Compound	Symmetry	Case	experimental value	Functional	Calculated band gap [eV]
cubic BN	F-43m, cubic	biaxially strained by -0.5% in the (111) plane	unstrained BN (cubic, F-43m): band gap 6.4 eV	non-SCC DFTB (tight binding)	8.87
B1 CaO	-	+1.6% [111] uniaxial strain, lateral dimensions fixed	unstrained CaO (Fm-3m): band gap 7.0 eV	PBE0@PBE	6.35
cubic CaF2	Fm-3m, cubic	-	band gap 12.0 eV (298 K)	r²SCAN0	10.60
bromellite (BeO)	-	-	band gap 10.6 eV	GW (G0W0@PBE)	10.38
orthorhombic SnSiO4	Cmmm, orthorhombic	fixed SnGeO4 cell	-	HSE06@PBE	2.94
orthorhombic LiC	Immm, orthorhombic	pressure: 2 GPa	-	TASK	4.11
cristobalite-type BPO4	I-4	at 3 GPa	-	PBE+D3(BJ)	7.66
tetragonal LiBGeSe4	I-4, tetragonal	-	-	WC	1.74
Li2AuSn	F-43m	-	-	TPSS	0.00
trigonal Al2BAs3	P3m1, trigonal	shear strain of +3.6% between the [1-100] and [0001] directions	-	HSE06@PBE	1.12
KLiBr2	P4/mmm	-	-	PBE0@PBE	5.91
β-tin Si	I41/amd	-	Si (phase not stated): band gap 1.12 eV (298 K, indirect, bulk)	SCC-DFTB (tight binding)	0.00